{"compound": "monoclinic HfO2", "space_group": "P21/c", "system": "Nb on Hf's site next to interstitial O", "method": "DFT-HSE06", "remark": "the host may rearrange around Nb_Hf–O_i(-3)", "net spin moment (charge -3) [μB]": 2}
{"compound": "cubic diamond (carbon)", "system": "As–Ge defect pair (AsC–GeC)", "method": "DFT-HSE06", "net spin moment (charge +1) [μB]": 0}
{"compound": "alpha-quartz GeO2", "space_group": "P3121", "system": "vacancy of O next to a vacancy of O", "method": "DFT-HSE06", "net spin moment (charge -2) [μB]": 0}
{"compound": "θ-Al2O3", "space_group": "C2/m", "system": "Si on Al's site next to a vacancy of O", "method": "DFT-HSE06", "remark": "Si_Al–v_O(+3) is lower with its parts further apart", "net spin moment (charge +3) [μB]": 0}
{"compound": "diamond cubic silicon", "space_group": "Fd-3m, no. 227", "system": "C–C defect pair (C_i–C_i)", "method": "DFT-HSE06", "net spin moment (charge 0) [μB]": 0}
{"compound": "cubic boron arsenide", "space_group": "F-43m, no. 216", "system": "Be–C defect pair (BeB–CAs)", "method": "DFT-HSE06", "net spin moment (charge -1) [μB]": 1, "net spin moment (charge -2) [μB]": 0}
{"compound": "beta-Ga2O3", "space_group": "C2/m", "system": "Zr on Ga's site next to a vacancy of O", "method": "DFT-HSE06", "net spin moment (charge +1) [μB]": 0, "net spin moment (charge 0) [μB]": 1}
{"compound": "alpha-quartz silica", "system": "Al–C defect pair (AlSi–CO)", "method": "DFT-HSE06", "net spin moment (charge +1) [μB]": 0}